[G₀W₀@r2SCAN, before the exciton] Sr8Ga8O19 in Cm: calculated E_g (G0W0, no excitonic correction) = 3.95 eV
[G₀W₀@r2SCAN, before the exciton] Y3AlO6 in Cmc21: calculated E_g (G0W0, no excitonic correction) = 6.77 eV
[G₀W₀@r2SCAN, before the exciton] InB3O6 in C2: calculated E_g (G0W0, no excitonic correction) = 6.73 eV
[G₀W₀@r2SCAN, before the exciton] Ba(C2H2O4)(C2O4)·2H2O in C2/c: calculated E_g (G0W0, no excitonic correction) = 7.15 eV
[G₀W₀@r2SCAN, before the exciton] C40 CrSi2 in P6222: calculated E_g (G0W0, no excitonic correction) = 0.53 eV
[G₀W₀@r2SCAN, before the exciton] Cs2SCl6 in Fm-3m: calculated E_g (G0W0, no excitonic correction) = 3.94 eV
[G₀W₀@r2SCAN, before the exciton] K2UTeO7 in P21/c: calculated E_g (G0W0, no excitonic correction) = 5.27 eV
[G₀W₀@r2SCAN, before the exciton] Y3AlSe6 in Cmc21: calculated E_g (G0W0, no excitonic correction) = 3.19 eV